{"compound": "F7O5V4", "space_group": "P1", "method": "r2SCAN+U", "remark": "not an altermagnet", "spin polarisation of a current along its best direction [%]": 0.00, "largest altermagnetic splitting [eV]": 0.00, "mean altermagnetic splitting [eV]": 0.000}
{"compound": "F19MgO5V6", "space_group": "P1", "method": "r2SCAN+U", "remark": "not an altermagnet", "spin polarisation of a current along its best direction [%]": 0.00, "largest altermagnetic splitting [eV]": 0.00, "mean altermagnetic splitting [eV]": 0.000}
{"compound": "B4Ca2CoRu3", "space_group": "P-4m2", "method": "DFT (r2SCAN)", "remark": "not an altermagnet", "spin polarisation of a current along its best direction [%]": 0.00, "largest altermagnetic splitting [eV]": 0.00, "mean altermagnetic splitting [eV]": 0.000}
{"compound": "Cu4HgTh", "space_group": "F-43m", "method": "DFT (r2SCAN)", "remark": "not an altermagnet", "spin polarisation of a current along its best direction [%]": 0.00, "largest altermagnetic splitting [eV]": 0.00, "mean altermagnetic splitting [eV]": 0.000}
{"compound": "H6K2LiMn", "space_group": "P-3m1", "method": "DFT (r2SCAN)", "remark": "not an altermagnet", "spin polarisation of a current along its best direction [%]": 0.00, "largest altermagnetic splitting [eV]": 0.00, "mean altermagnetic splitting [eV]": 0.000}
{"compound": "Co4Ga3Ge", "space_group": "R3", "method": "DFT (r2SCAN)", "remark": "not an altermagnet", "spin polarisation of a current along its best direction [%]": 0.00, "largest altermagnetic splitting [eV]": 0.00, "mean altermagnetic splitting [eV]": 0.000}
{"compound": "Magnéli phase V5O9", "space_group": "P-1", "method": "r2SCAN+U", "remark": "not an altermagnet", "spin polarisation of a current along its best direction [%]": 0.00, "largest altermagnetic splitting [eV]": 0.00, "mean altermagnetic splitting [eV]": 0.000}
{"compound": "Fe4Mn", "space_group": "Fmmm", "method": "DFT (r2SCAN)", "remark": "not an altermagnet", "spin polarisation of a current along its best direction [%]": 0.00, "largest altermagnetic splitting [eV]": 0.00, "mean altermagnetic splitting [eV]": 0.000}
{"compound": "Fe8Si", "space_group": "I4/mmm", "method": "DFT (r2SCAN)", "remark": "not an altermagnet", "spin polarisation of a current along its best direction [%]": 0.00, "largest altermagnetic splitting [eV]": 0.00, "mean altermagnetic splitting [eV]": 0.000}
{"compound": "CoNb4Pt3", "space_group": "Pmm2", "method": "DFT (r2SCAN)", "remark": "not an altermagnet", "spin polarisation of a current along its best direction [%]": 0.00, "largest altermagnetic splitting [eV]": 0.00, "mean altermagnetic splitting [eV]": 0.000}
{"compound": "Co5Fe4", "space_group": "I4/mmm", "method": "DFT (r2SCAN)", "remark": "not an altermagnet", "spin polarisation of a current along its best direction [%]": 0.00, "largest altermagnetic splitting [eV]": 0.00, "mean altermagnetic splitting [eV]": 0.000}
{"compound": "CeMn2SnO6", "space_group": "R3", "method": "r2SCAN+U", "remark": "not an altermagnet", "spin polarisation of a current along its best direction [%]": 0.00, "largest altermagnetic splitting [eV]": 0.00, "mean altermagnetic splitting [eV]": 0.000}
{"compound": "AlFe2Y", "space_group": "P6_3/mmc", "method": "DFT (r2SCAN)", "remark": "not an altermagnet", "spin polarisation of a current along its best direction [%]": 0.00, "largest altermagnetic splitting [eV]": 0.00, "mean altermagnetic splitting [eV]": 0.000}
{"compound": "AlFe", "space_group": "P4/mmm", "method": "DFT (r2SCAN)", "remark": "not an altermagnet", "spin polarisation of a current along its best direction [%]": 0.00, "largest altermagnetic splitting [eV]": 0.00, "mean altermagnetic splitting [eV]": 0.000}
{"compound": "CoPt3", "space_group": "Pm-3m", "method": "DFT (r2SCAN)", "remark": "not an altermagnet", "spin polarisation of a current along its best direction [%]": 0.00, "largest altermagnetic splitting [eV]": 0.00, "mean altermagnetic splitting [eV]": 0.000}
{"compound": "BiFe2O", "space_group": "P2_1/m", "method": "DFT (r2SCAN)", "remark": "not an altermagnet", "spin polarisation of a current along its best direction [%]": 0.00, "largest altermagnetic splitting [eV]": 0.00, "mean altermagnetic splitting [eV]": 0.000}